First-principles data

- amorphous indium gallium zinc oxide with an atomic ratio of In:Ga:Zn = 3:1:2, In atom (bonded to 6 O at 2.07 to 2.58 Å), pristine, quenched model 6: r²SCAN (remark: such values missed their lab check, which had only other elements; a learned potential made the glass) ¹¹⁵In NMR quadrupolar coupling parameter C_Q 359 MHz, EFG asymmetry parameter η 0.25
- ZnInGaO4 [R3m, #160], La_Ga, ordered structure, neutral defects, concentration 1 × 10²⁰ cm⁻³, directionally averaged: r2SCAN + T-matrix and Boltzmann transport (remark: this method missed its lab check; the real, disordered material conducts heat much less well) κph at T = 200 K 28.9 W/mK, κph at T = 400 K 13.5 W/mK, κph at T = 600 K 9.06 W/mK
- β-Si3N4(0001) surface with 6.0 NH2 and 6.0 NH groups per nm², Hf atom (bonded to 4 I, and to N of the surface) of intact adsorbed HfI4, adsorbed at an areal density of 0.67/nm²: r2SCAN on r2SCAN+rVV10 geometries ground-state q_Bader(Hf) 2.10 e
- amorphous phosphosilicate with a 1:8 phosphorus-to-silicon atom ratio (represented by Si32P4O74), one CO molecule, bottleneck of one cell, d(center–nearest atom) = 2.24 Å in the unperturbed host, guest–host d_min = 2.58 Å for C···O: r2SCAN on r2SCAN+rVV10 geometries (remark: not checked against measurements; the glass is a bond-switching model; what the saddle joins is unconfirmed; the top is approximate, as no saddle converged) permeation energy barrier ΔE_perm (top of the easiest pathway through the glass, with the free gas as zero) 0.98 eV, diffusion energy barrier ΔE_diff (top of the easiest pathway through the glass, with the lowest-energy site as zero) 1.01 eV